{"compound": "Li3Zn2SbO6", "space_group": "C2/m", "system": "(010) surface, 9.0 Å film", "method": "PET-MAD-S 1.6+D3(BJ) (machine-learned potential)", "surface energy [J/m²]": 1.40}
{"compound": "LiBiI4", "space_group": "Imma", "system": "(110) surface, 12.5 Å film", "method": "DFT (PBE)", "surface energy [J/m²]": 0.09}
{"compound": "TaVH", "space_group": "Cm", "system": "(010) surface, 6.4 Å film", "method": "DFT (PBEsol)", "surface energy [J/m²]": 2.95}
{"compound": "TiGeSi(110) surface", "space_group": "F222", "system": "4.2 Å thick", "method": "PET-MAD-S 1.6 (machine-learned potential)", "surface energy [J/m²]": 1.80}
{"compound": "WTiO₄(010) surface", "space_group": "Cmmm", "system": "10.4 Å thick", "method": "DFT-LDA", "remark": "doubtful: it includes the strain energy of another functional's geometry", "surface energy [J/m²]": 1.08}
{"compound": "ordered PbS₀.₅Se₀.₅(112̄0) surface", "space_group": "R3̄m", "system": "6.5 Å thick", "method": "revPBE", "remark": "doubtful: it includes the strain energy of another functional's geometry", "surface energy [J/m²]": 0.43}
{"compound": "ordered In₀.₅Ga₀.₅Sb(112̄0) surface", "space_group": "P3m1", "system": "4.5 Å thick", "method": "PET-OMAD-S (machine-learned potential)", "surface energy [J/m²]": 0.38}
{"compound": "Na3AsS4", "space_group": "P-421c", "system": "(001) surface, 14.4 Å film", "method": "DFT (PBE)", "surface energy [J/m²]": 0.24}
{"compound": "PdSe2", "space_group": "Pa-3", "system": "(001) surface, 9.3 Å film", "method": "DFT (PBEsol)", "surface energy [J/m²]": 0.35}
{"compound": "L10 NiPt", "space_group": "P4/mmm", "system": "(101) surface, 13.0 Å film", "method": "r2SCAN meta-GGA", "remark": "doubtful: it includes the strain energy of another functional's geometry", "surface energy [J/m²]": 1.78}
{"compound": "AlGaO₃(112̄0) surface", "space_group": "R3c", "system": "7.3 Å thick", "method": "PET-OMAD-S (machine-learned potential)", "surface energy [J/m²]": 1.72}
{"compound": "alpha-Ta2C", "space_group": "P-3m1", "system": "(10-10) surface, 10.7 Å film", "method": "SevenNet-0 (machine-learned potential)", "surface energy [J/m²]": 3.13}
{"compound": "TiNbGe₂Si₂(100) surface", "space_group": "C2", "system": "4.3 Å thick", "method": "r2SCAN meta-GGA", "remark": "doubtful: it includes the strain energy of another functional's geometry", "surface energy [J/m²]": 1.47}
{"compound": "Rb₂S₃(100) surface", "space_group": "Cmc2₁", "system": "14.7 Å thick", "method": "DFT (PBE)", "remark": "doubtful: it includes the strain energy of another functional's geometry", "surface energy [J/m²]": 0.27}
{"compound": "Ga3PAsSb", "space_group": "P3m1", "system": "(11-20) surface, 8.0 Å film", "method": "DFT-LDA", "surface energy [J/m²]": 0.68}
{"compound": "Hf₃Sb₂S₃(101̄0) surface", "space_group": "P6̄2m", "system": "12.5 Å thick", "method": "MACE-MPA-0 (machine-learned potential)", "surface energy [J/m²]": 1.18}